Calculated properties

We ran DFT (r2SCAN) on the (101) surface of intermetallic BaAu2Al (Pnma, No. 62) (Ba termination above Au) and found that its E_vac − EF is 2.73 eV.

When Ga vacancy in monoclinic Ga2S3 (Cc) (site 4a at 0.16 0.4 0.49) is calculated with r2SCAN with HSE06 band edges (remark: further charges may be stable), the (2+/1+) thermodynamic transition level above the valence band edge is 0.29 eV, the (2+/1+) thermodynamic transition level below the conduction band edge is 2.66 eV, the (1+/1-) thermodynamic transition level above the valence band edge is 0.70 eV, the (1+/1-) thermodynamic transition level below the conduction band edge is 2.24 eV, the (1-/3-) thermodynamic transition level above the valence band edge is 1.43 eV and the (1-/3-) thermodynamic transition level below the conduction band edge is 1.52 eV.